orthorhombic HgZn$_{2}$S$_{3}$ (Fdd2) / r²SCAN / mean Bader basin volume (Hg): 24.1 Å³ / mean Bader basin volume (Zn): 13.3 Å³ / mean Bader basin volume (S): 26.0 Å³
hexagonal tripotassium bismuthide (P6$_{3}$cm) / r²SCAN+rVV10 / energy of formation: -0.51 eV/atom; vs measured: K3Bi (P63/mmc): formation enthalpy = -226.4 kJ/mol